First-principles data

| formula | symmetry | case | method | remark | result |
|---|---|---|---|---|---|
| orthorhombic TaCo2B4 | Immm | - | DFT-r2SCAN | - | atomic volume 8.3 Å3/atom |
| BaSrV4Mo2O16 | C2/m | - | DFT-PBEsol | - | maximum atom-resolved spin moment 1.096 μ_B |
| monoclinic Ba2Ag5BiS6 | C2/m | - | WC | doubtful: it includes the strain energy of another functional's geometry | enthalpy of formation -0.74 eV/atom |
| monoclinic LiBeN | P21/c | (001)-oriented surface, 11.8 Å thick layer | N12 | - | γ_surf 2.53 J/m² |
| CrB-type YGe | Cmcm | (110) surface, 11.8 Å film | r2SCAN+D3(BJ) | - | N(E) within ~0.2 eV of EF 0.642 states/eV per atom |
| orthorhombic RbSr2BiO5 | Immm | (100)-oriented surface, 4.2 Å thick layer | r2SCAN+D3(BJ) | - | theoretical smallest valence-to-conduction band gap at the same k-point 1.815 eV |
| orthorhombic ordered ZnSe0.125Te0.875 | Pmm2 | Cu-for-Zn substitution (CuZn) (site 5 of 6), substitution level 1/16 | PET-OMat-S (machine-learned potential) | - | substitution energy E_sub 0.86 eV |
| monoclinic ordered MoReS2.5TeSe0.5 | Pm | - | r2SCAN+rVV10+SOC | doubtful: it includes the strain energy of another functional's geometry | enthalpy of formation -0.54 eV/atom |
| hexagonal Hf3Ti3GeSi2 | P-62m | (10-10)-oriented surface, 18.1 Å thick layer | DFT-PBEsol | - | γ_surf 2.64 J/m² |
| Co2AgCu | R3m | - | PBEsol+DMFT | - | largest lasting magnetic moment of any d shell in the paramagnetic regime 1.166 μ_B; highest instantaneous on-site magnetic moment of the d electrons 1.732 μ_B; quasi-particle mass in units of the bare band mass 3.148 |
| rhombohedral TiAl3 | R-3m | neutral Ti vacancy (VTi), 36-atom supercell | TM | - | N(E) within ~0.4 eV of EF 0.548 states/eV per atom |
| Nb2AlC MAX phase | P63/mmc | Pt-for-Al substitution (PtAl), substitution level 1/8 | PET-OMAD-S (machine-learned potential) | - | substitution energy E_sub -0.18 eV |
| LaMn2B2 | Fmmm | - | BLYP | - | N(E) within ~0.4 eV of EF 0.738 states/eV per atom; spin polarization near the Fermi level -8.23 %; maximum atom-resolved spin moment 1.613 μ_B |
| trigonal ordered Al0.5In0.5SiS3 | P312 | - | r2SCAN+D3(BJ) | - | electron band mass 0.26 m0 |
| trigonal Au3Ag3In2 | P3m1 | (11-20)-oriented surface, 7.4 Å thick layer | DFT-PBEsol | - | WF 4.36 eV |
| rhombohedral Ca2Rh3P | R-3m | neutral Ca vacancy (VCa), 24-atom supercell | OFR2 | - | N(E) within ~0.4 eV of EF 0.537 states/eV per atom |